Q: What does r²SCAN with HSE06 band edges give for interstitial Co in 2H-AgCoO2 in P63/mmc (remark: further charges may be stable)?
A: The zero-phonon energy for electron capture at a centre of charge +1 is 1.53 eV, the relaxation energy for electron capture in charge state +1 is 0.08 eV, the emission peak energy for radiative electron capture in charge state +1 is 1.45 eV and the full width at half maximum of the emission band at room temperature for electron capture at charge +1 is 0.15 eV.

Task: estimate the DFT (r2SCAN) result for the (100) face of intermetallic MgTaCoIr in F4̄3m (top layer a half layer of CoIr, then MgTa).
Answer: work function φ 4.21 eV

Task: estimate the r²SCAN with HSE06 band edges result for a Be-on-Al substitution in 3C-aluminum nitride (remark: further charges may be stable).
Answer: full width at half maximum of the emission band at room temperature for electron capture at charge 0 0.69 eV

Q: What does hybrid DFT (HSE06) give for the (110) face of rock-salt manganese(II) oxide in Fm3̄m (top layer MnO, then MnO, from the bulk band edges)?
A: The ionisation energy is 4.89 eV.

Q: What does r²SCAN+rVV10 give for the (101̄2) face of CaAl2Si2-type BaCd₂As₂ (top layer a half layer of Ba, then Cd, from the bulk band edges)?
A: The ionisation energy is 3.35 eV.

Task: estimate the DFT (r2SCAN) result for the (100) face of intermetallic SrNi₂Sn₂ in P4/nmm (top layer SrNi₂Sn₂, then SrNi₂Sn₂).
Answer: average surface stress (f_xx + f_yy)/2 (positive in tension) 1.5 N/m

Task: estimate the r²SCAN+rVV10 result for the (1̄11) face of ordered SnSe₁.₅S₀.₅ in P1̄ (top layer 2 Se, then 2 Sn).
Answer: outward displacement of the outermost Se atoms relative to the slab centre -0.10 angstrom

Task: estimate the DFT (r2SCAN) result for the (101) face of Cr₃PtN (chromium platinum nitride) in P4̄m2 (top layer CrPtN, then 2 Cr).
Answer: work function φ 4.50 eV